Compound, Case, Method, Remark, "Electronic energy of the transition state relative to the separated reactants (Si-O forms, Ge-O forms, Si-Ge breaks, O-O breaks and 2 H transfers) [kJ/mol]"
wet-chemical Si-Ge bond oxidation in SiGe (Si(GeH3)3-GeH3 cluster) by aqueous H2O2 containing HCl, "3 more explicit waters, c(etchant) = 1 mol/L, etchant preassembled, oxidation in one step", ωB97M-V/SMD//B3LYP-D4, "this method missed its lab check; probably too high, as this functional overestimates saddles with a long O-O bond", 97.1